{"formula": "In4NP2As", "sg": "Cm", "xc": "MACE-MPA-0 (machine-learned potential)", "V/N [Å^3/atom]": 23.9}
{"formula": "MoRuNi2", "sg": "Pmm2", "xc": "PBEsol", "V/N [Å^3/atom]": 12.3}
{"formula": "NbF4", "sg": "I4/mmm", "case": "under uniaxial strain of +1% in the [100] direction", "xc": "r2SCAN+rVV10", "V/N [Å^3/atom]": 13.0}
{"formula": "Ga3PSb2", "sg": "P3m1", "xc": "PET-OMat-S+D3(BJ) (machine-learned potential)", "E_f [eV atom⁻¹]": -0.12}